Calculated properties

## Ru (0001), bare, reaction Ru(tmm)(CO)3 → Ru(tmm)(CO)2* + CO* (Ru(tmm)(CO)3 = tricarbonyl(trimethylenemethane)ruthenium) at a full inhibitor layer of 3-hexyne (bound by hexyne → C6H9* + ½ H2; 3.2 per nm²), at a gas pressure of 10 Pa, in a 1.57 nm² simulation cell
transition-state theory on r2SCAN+rVV10 results
remark: not checked against measurements; with estimated vibrations
log10 of the pre-exponential factor for the reaction from the adsorbed state in s⁻¹ at 250 °C: 12.5
log10 of the surface reaction rate constant relative to the adsorbed state, k in s⁻¹, T = 250 °C: -5.9

## amorphous SiO2 with 4.1 OH per 100 Å² of surface, reaction O-[C4H12NSi]* + Ru(EtCp)(dmpd) → O-Ru(EtCp)* + [C4H12NSi]dmpd (Ru(EtCp)(dmpd) = (2,4-dimethylpentadienyl)(ethylcyclopentadienyl)ruthenium) at a full inhibitor layer of bis(dimethylamino)dimethylsilane (bound by SiMe2(NMe2)2 + H* → SiC4H12N* + C2H7N; 2.1 per nm²), less one molecule per cell,, at a gas pressure of 10 Pa, in a 1.45 nm² simulation cell
transition-state theory on r2SCAN+rVV10 results
remark: not checked against measurements; from a constrained structure, not a true saddle; one patch of a glass that a learned potential made; the reference layer relaxed to a lower form; the slab has a lower form; with estimated vibrations
log10 of the pre-exponential factor for the reaction from the adsorbed state in s⁻¹ at 250 °C: 13.4
log10 of the surface reaction rate constant relative to the adsorbed state, k in s⁻¹, T = 250 °C: -21.6

## W(110) surface covered by half a monolayer of oxygen on triply coordinated sites in a (2×1) pattern, reaction H2 → H* + H* (with one H going to the surface's O), at a gas pressure of 10 Pa, in a 1.13 nm² simulation cell
transition-state theory on r2SCAN+rVV10 results
remark: this method missed its lab check on barriers; a lower path may exist; with estimated vibrations
log10 of the pre-exponential factor for the reaction from the adsorbed state in s⁻¹ at 250 °C: 10.4
log10 of the surface reaction rate constant relative to the adsorbed state, k in s⁻¹, T = 250 °C: 2.9

## Cu (111), bare, reaction HfI4 → HfI3* + I* at a full inhibitor layer of acetylacetone (enol) (bound by Hacac → C5H7O2* + ½ H2; 2.7 per nm²), at a gas pressure of 10 Pa, in a 1.48 nm² simulation cell
transition-state theory on r2SCAN+rVV10 results
remark: not checked against measurements; from a constrained structure, not a true saddle; the inhibitors move aside, over an unknown barrier; the rate leaves out the wait in a deeper state, so may be far too fast; the top may be a constrained point on the way into the layer; with estimated vibrations
log10 of the pre-exponential factor for the reaction from the adsorbed state in s⁻¹ at 250 °C: 12.1
log10 of the surface reaction rate constant relative to the adsorbed state, k in s⁻¹, T = 250 °C: 10.0

## a-Al2O3 with 7.2 F/nm², reaction F* + MoOCl4 → MoOFCl4* (bound by one of its O in the place of that F), at a gas pressure of 10 Pa, in a 1.11 nm² simulation cell
transition-state theory on r2SCAN+rVV10 results
remark: this method missed its lab check on sticking probabilities; includes a rearrangement of the surface; one patch of a glass that a learned potential made; the slab has a lower form; with estimated vibrations
log10 of the pre-exponential factor for the reaction from the adsorbed state in s⁻¹ at 250 °C: 11.7
log10 of the surface reaction rate constant relative to the adsorbed state, k in s⁻¹, T = 250 °C: 1.4